r2SCAN+rVV10 shifted to the HSE06 gap run on PtSr3P2 (Pnma) finished: refractive index at long wavelengths = 3.46, electronic permittivity = 11.9, refractive index at 589 nm = 3.65, birefringence at long wavelengths = 0.549, birefringence at 589 nm = 0.612, onset of direct absorption at 1 per μm = 0.67 eV